DFT results

hydrogen interstitial near the heterointerface of an amorphous Al₂O₃ film on amorphous SiO₂, site in a-SiO₂ at 0.3 Å from interface no. 2, bound to 1 O in the +1 state and to 1 Al in the -1 state | HISS (remark: one site in one model; a metastable level in HSE06; the H stays a proton, with its electrons on the stack's own atoms; the same calculation in HSE06 missed its lab check) | E(+1/0) − EV, with EV of amorphous Al₂O₃ 6.04 eV | E(0/-1) − EV, with EV of amorphous Al₂O₃ 3.30 eV